Calculated properties

r2SCAN gives the (110) facet of Rh-In-Bi compound RhInBi (F-43m) (20.5 Å slab) a mean distance to the nearest neighbour of 2.771 Å, a distance between the film's outermost nuclei of 18.64 Å and a shortest distance between two atoms of 2.640 Å.

LDA gives a neutral missing tellurium atom (4-fold site) in potassium telluride K2Te5 (C2/m) (28-atom supercell) a calculated gap between filled and empty levels of 0.000 eV.

r2SCAN+SOC predicts that the (10-10) facet of Mg-Pd-Ag compound Mg3Pd2Ag3 (P-62m) (12.6 Å slab) has a work function of 3.97 eV.

GW (G0W0 from r2SCAN) gives Cs2HfF4Cl2 (C2/m) a calculated widest gap near the Fermi level of 8.846 eV and a calculated gap between filled and empty levels of 8.846 eV.

HSE03 predicts that the (001) facet of trirutile Cr2TeO6 (4.6 Å slab) has an electron affinity of 3.30 eV.

HSE06 gives the (001) facet of manganese germanide Mn2Ge (I4/mmm) (6.1 Å slab) (remark: doubtful: the cells may be in different spin or electronic states, so their differences needn't come from the stated change) a magnetic moment of 2.28 μB per atom.

r2SCAN predicts that the (001) surface of Pd3Ag2Sn (P2/m) (20.8 Å film) has a work function of 4.70 eV.

r2SCAN predicts that the Co-Cu-Al compound CoCu2Al (C2/m) has a lattice constant a of 8.882 Å, a lattice constant b of 2.719 Å, a lattice constant c of 4.111 Å, a density of 7.513 g/cm³, a mean distance to the nearest neighbour of 2.453 Å and a β of the conventional cell of 108.5 °.

r2SCAN+D4 predicts that Zn substituting for Cu in HCuOF (P21/c) (1 in 8) (remark: doubtful) has a calculated widest gap near the Fermi level of 1.672 eV.

mBEEF gives the Hf-Mn-Ir compound Hf3MnIr2 (P4/mmm) (remark: doubtful: it includes the strain energy of another functional's geometry) a formation energy of -0.73 eV per atom.

r2SCAN+rVV10 predicts that sulfur-site aluminum (site 2 of 3) in TiS3 (titanium trisulphide) (P21/m) (substitution level 1/24) (remark: doubtful: it includes the strain energy of another functional's geometry) has a substitution energy of 0.61 eV.

r2SCAN gives the (11-20) facet of Ca2Zn2SiGe (P-6m2) (8.4 Å slab) a mean distance to the nearest neighbour of 2.590 Å, a distance between the film's outermost nuclei of 6.617 Å and a shortest distance between two atoms of 2.323 Å.

HSE06 predicts that Fe substituting for Co in MoRuCoAl9 (R3) (1 in 4) (remark: doubtful: the cells may be in different spin or electronic states, so their differences needn't come from the stated change) has a substitution energy of -0.25 eV.

HSE06 predicts that SnPb3 (I-42d) has a volume of 31.0 Å³ per atom.

r2SCAN predicts that the (001) surface of BaAuGa (P213) (10.4 Å film) has a surface energy of 0.77 J/m².

TASK gives the (10-10) facet of Th-Pt-Al compound ThPtAl (P-62m) (12.5 Å slab) a density of states within about 0.2 eV of the Fermi level of 0.537 states/eV per atom.

HSE12s gives neutral scandium on the zinc site in Sc-Pt-Zn compound ScPt2Zn3 (P6/mmm) (36-atom supercell) a density of states within about 0.4 eV of the Fermi level of 0.408 states/eV per atom.

r2SCAN predicts that a neutral Sn vacancy in K2CoSnO4 (I-4) (32-atom cell, from the pure elements) (remark: doubtful: two programs disagree under PBEsol) has a formation energy of 3.94 eV.

In experiments on bulk ZrV2 (Fd-3m), the band gap is 0 eV (a metal, no gap). PBEsol gives the (10-10) surface of ZrV2 (P63/mmc) (4.5 Å film) a calculated band gap of 0.00 eV.

N12-SX gives Rb2Al2SeS3 (Pm) a calculated band gap of 4.12 eV.

r2SCAN predicts that bismuth-site silver in R-phase bismuth iron oxide (substitution level 1/6) has a substitution energy of 3.67 eV.

HSE06 gives the (100) facet of InGa2As2Sb (Imm2) (4.2 Å slab) an electron affinity of 3.44 eV.

r2SCAN predicts that gallium-site silicon (site 3 of 4) in In4Ga4P3As5 (P3m1) (substitution level 1/12) (remark: doubtful) has a substitution energy of 1.55 eV.

rev-vdW-DF2 gives PdTa2S4Se2 (C2/m) a volume of 20.2 Å³ per atom.

SOGGA predicts that the (100) facet of NpOSe (P4/nmm) (3.8 Å slab) has a magnetic moment of 1.00 μB per atom.

HSE06 gives a neutral Zn vacancy in Ca2Pt3Zn (R-3m) (24-atom cell) a density of states within about 0.4 eV of the Fermi level of 0.340 states/eV per atom.

r2SCAN gives the (0001) facet of Co-Ni-Cu compound Co2Ni3Cu (P-3m1) (18.2 Å slab) a surface energy of 1.90 J/m².

TM gives nickel-site silver (14-fold site) in Sc-Ni-Al compound ScNi5Al4 (P4/mmm) (substitution level 1/20) a density of states within about 0.4 eV of the Fermi level of 0.496 states/eV per atom.

HISS gives the (11-20) facet of rubidium tin indium chloride RbSnInCl6 (P312) (10.6 Å slab) an ionization energy of 7.71 eV.

SevenNet-l3i5 (machine-learned potential) gives the zirconium titanium nickel silicide ZrTiNi4Si12 (C2/m) (remark: doubtful: it relaxed to a cell whose proportions differ from the given one's by over 8%) a volume of 14.5 Å³ per atom.

r2SCAN predicts that the (11-20) facet of Ga2Al2NP3 (R3m) (3.7 Å slab) has an electron affinity of 3.39 eV.

PBEsol+DMFT gives TiIrCoSi (F-43m) (remark: not the ground state) a calculated band gap of 0.20 eV.